{"formula": "TiNbAlC", "sg": "P-3m1, #164", "xc": "PBEsol", "density of states within about 0.2 eV of the Fermi energy [states/eV per atom]": 0.308}
{"formula": "NbAg", "sg": "P4/mmm, #123", "xc": "PBE", "density of states within about 0.2 eV of the Fermi energy [states/eV per atom]": 0.938, "mean Fermi speed [10⁵ m/s]": 5.419}
{"formula": "Co₄InAlB₄", "sg": "Cmmm, #65", "xc": "PBEsol", "density of states within about 0.2 eV of the Fermi energy [states/eV per atom]": 0.602}
{"formula": "B11 TiAg", "xc": "r2SCAN", "density of states within about 0.2 eV of the Fermi energy [states/eV per atom]": 0.417}
{"formula": "Zr₄Al₂CN", "sg": "P-3m1, #164", "case": "biaxially strained by +2.4% in the (0001) plane", "xc": "r2SCAN", "density of states within about 0.2 eV of the Fermi energy [states/eV per atom]": 0.303}
{"formula": "ordered In₀.₅Ga₀.₅As", "sg": "Pmmn, #59", "xc": "PBE", "density of states within about 0.2 eV of the Fermi energy [states/eV per atom]": 0.551}
{"formula": "Si2CGe", "sg": "Pm", "case": "at 4.5 GPa", "xc": "SCAN", "density of states within about 0.2 eV of the Fermi energy [states/eV per atom]": 0.059}
{"formula": "PtPdSi", "sg": "F-43m, #216", "xc": "r2SCAN+rVV10", "density of states within about 0.2 eV of the Fermi energy [states/eV per atom]": 0.438, "mean Fermi speed [10⁵ m/s]": 6.702}